Simulation summary

At the r²SCAN level, the (100) surface plane of Co₂LaB₂ (I4/mmm, No. 139) (film 7.1 angstroms in thickness) shows an average nearest-neighbor distance ⟨dNN⟩ of 2.122 Å, an extent of the slab's atomic coordinates along the surface normal of 5.565 Å and a separation of the closest pair of atoms of 1.896 Å.